| formula | space group | system | functional | remark | result | measured |
|---|---|---|---|---|---|---|
| PtSe2 | - | two-dimensional crystal, bilayer, parallel stacking, Se over Pt | r2SCAN+rVV10 | - | adhesion energy between the two layers 0.293 J/m² | - |
| tetragonal BaSrW2O6 | #123 | - | PET-OMat-S (machine-learned potential) | - | K0 151 GPa | - |
| orthorhombic NbMoNi6 | #25 | (1,1) superlattice | PW91 | - | mean atomic volume 12.1 A^3/atom | - |
| trigonal WMoSe2S2 | #156 | (4,4) superlattice | rVV10 | - | modulus of rigidity (Hill average) 34.98 GPa; Young's modulus E in the Hill approximation 86.50 GPa; Voigt-Reuss-Hill Poisson ratio ν_VRH 0.236 | - |
| BP | - | two-dimensional crystal, bilayer, 0° twist, B atop B | HSE06 | - | electron affinity (EA) 4.35 eV | - |
| monoclinic Ga4SbPAs2 | #6 | (1,1) superlattice | PBEsol | - | mean bond length at the P site for 4-fold coordination 2.409 Å; mean bond length at the Sb site for 4-fold coordination 2.573 Å | - |
| orthorhombic In2Al2SbAs2P | #25 | (1,1) superlattice | SevenNet-0 (machine-learned potential) | - | K0 55 GPa | - |
| GaAlAsP | Pm | 3 + 3 superlattice | PET-OMat-S (machine-learned potential) | - | mean atomic volume 22.2 A^3/atom | - |
| PdBrCl | R-3m | 4 + 4 superlattice | rev-vdW-DF2 | - | heat of formation -0.37 eV atom⁻¹ | - |
| monoclinic Fe2CoNiB4 | #6 | (1,1) superlattice | PBE | - | density of states within about 0.4 eV of the Fermi energy 0.573 states/eV per atom; spin polarization near the Fermi level -37.57 %; maximum local spin moment 0.889 μB | - |
| CsRbCu2S4 | Amm2 | 1 + 1 superlattice | PBEsol | doubtful | directional harmonic mean hole mass ⟨1/mh*⟩⁻¹ 2.670 m_e | - |
| FeBr2 | - | two-dimensional crystal, two monolayers stacked with a 180° twist, bromine above deeper-lying bromine | rev-vdW-DF2 | - | WF 5.41 eV | - |
| tetragonal InGaSb2 | #115 | (3,3) superlattice | PBE | - | calculated band-gap energy 0.00 eV | Ga0.5In0.5Sb (alloy, F-43m): band gap 0.43 eV |
| Al2SeS | - | sheet, two layers, turned 180°, Se over S | HSEsol | doubtful | electron affinity (EA) 4.01 eV | - |
| NbSe2 | - | two-dimensional crystal, two monolayers stacked with a 180° twist, selenium above niobium | PBE+D3(BJ) | - | calculated band-gap energy 0.00 eV | - |
| MoS2 | - | two-dimensional crystal, bilayer, 0° twist, S atop S | rev-vdW-DF2 | - | electron affinity (EA) 4.38 eV | - |
| tetragonal La4BiSbO4 | #123 | (1,1) superlattice | MS2 | doubtful | density of states within about 0.4 eV of the Fermi energy 0.170 states/eV per atom | - |
| In3GaSe2S2 | P3m1 | - | r2SCAN+D3(BJ) | - | average electron effective mass 0.15 m_e | - |
| InGaSeTe | - | two-dimensional crystal, bilayer, parallel stacking, Se over Te | r2SCAN+rVV10 | doubtful | valence band maximum below the vacuum level 5.10 eV | - |
| tetragonal BaSrMoWO6 | #123 | (2,2) superlattice | PBEsol | - | density 7.817 g/cm3; avg. NN distance rNN 2.150 Å; length of lattice vector a 3.996 Å; unit-cell edge length c 15.98 Å; mean bond length at the Mo site for 6-fold coordination 2.002 Å; mean bond length at the W site for 6-fold coordination 1.994 Å | - |
| tetragonal Mg3SSe2 | #119 | - | PBEsol | - | heat of formation -1.28 eV atom⁻¹ | - |
| GaSe | - | two-dimensional crystal, bilayer, 180° twist, Se on top of Se | rVV10 | - | electron affinity (EA) 4.21 eV | - |
| IrO2 | - | two-dimensional crystal, bilayer, 180° twist, O on top of O | r2SCAN+D3(BJ) | - | WF 6.72 eV | - |
| CdMgZn2Se2S2 | Cmm2 | 1 + 1 superlattice | vdW-DF | - | average electron effective mass 0.15 m_e | - |
| PdNiSiGe | P21 | 2 + 2 superlattice | LDA | - | density of states within about 0.4 eV of the Fermi energy 0.308 states/eV per atom | - |
| hexagonal CoPd | #187 | - | PET-OMat-S (machine-learned potential) | - | heat of formation 0.10 eV atom⁻¹ | - |
| SnSSe | - | two-dimensional crystal, bilayer, 180° twist, S on top of S | optB86b-vdW | - | calculated direct gap Eg,dir 1.032 eV | - |
| rhombohedral Hf3CN | #155 | - | MACE-MPA-0 (machine-learned potential) | - | K0 221 GPa | - |
| NiBr2 | - | two-dimensional crystal, bilayer, parallel stacking, Br over Ni | PBE+D3(BJ) | - | net spin moment 0.67 μB per atom | - |
| monoclinic TiTaMo2 | #12 | - | PBE | - | density of states within about 0.4 eV of the Fermi energy 1.050 states/eV per atom | - |
| monoclinic YScAlInN4 | #8 | (1,1) superlattice | MACE-MPA-0 (machine-learned potential) | - | K0 153 GPa | - |
| SnTe2 | - | two-dimensional crystal, bilayer, 0° twist, Te over deeper-lying Te | PBE+D3 | - | calculated band-gap energy 0.00 eV | - |